First-principles data

| Formula | Symmetry | Theory | Result |
|---|---|---|---|
| V2RhC | R3m | r2SCAN | ħω_p 4.09 eV; Fermi velocity vF (rms) 3.28 ×10⁵ m/s; bulk resistivity × electron mean free path 11.3 ×10⁻¹⁶ Ω m²; lowest plasma frequency ωp 2.59 eV; maximum Drude plasma frequency 4.67 eV; ρλ along the most favorable axis 8.94 ×10⁻¹⁶ Ω m² |
| Zn2AuMg | Cmcm | r2SCAN | calculated bandgap energy 0.0 eV |